Calculated properties

Sn₂LaCsO₆ (I4̄2m, #121)
functional: SevenNet-l3i5 (machine-learned potential)
lowest optical phonon at the zone centre (negative if imaginary): -115.5 cm⁻¹